Computed values

Compound	Case	Functional	Remark	Binding energy offset of the hafnium 4f7/2 photoemission peak from the substrate's own peak [eV]
fluorinated (-111) facet of m-HfO2 (θ_F = 18.3 nm⁻²)	surface Hf atom (bonded to 4 F and 4 O; 2.2 Å below the adsorbate-free surface's top heavy atom) beside intact adsorbed SiHMe3, adsorption density 0.76 nm⁻²	HSE06 ΔSCF on r2SCAN+rVV10 geometries	its lab check passed, but had no case like this; the surface is metastable, as it has a lower form; a bond of the surface opens; less sure for a transition metal in a compound	1.02